DFT results

monoclinic In3Se4 (C2/m, no. 12), (110) slab, thickness t = 3.8 Å by DFT (r2SCAN) -> ⟨dNN⟩ 2.651 Å, z_max − z_min of the slab's atomic positions 2.856 Å, shortest nearest-neighbor distance 2.610 Å
O3SiV, (001)-oriented film, thickness ≈ 10 Å, indices referred to the ordered cell, Se substituted for the outermost O by DFT-PBEsol -> ⟨dNN⟩ 1.830 Å, thickness between the outermost atoms 10.84 Å, substituent–host nearest-neighbor distance in the film 2.279 Å
hexagonal CrPTi (P-62m, no. 189) by optB88-vdW -> formation energy -0.93 eV atom⁻¹
monoclinic As4La2ScZr (P2/m, no. 10), neutral vacancy on the lanthanum sublattice (VLa) (site 2 of 2), 32-atom simulation cell, with respect to the elemental phases by DFT-PBEsol -> formation energy 4.75 eV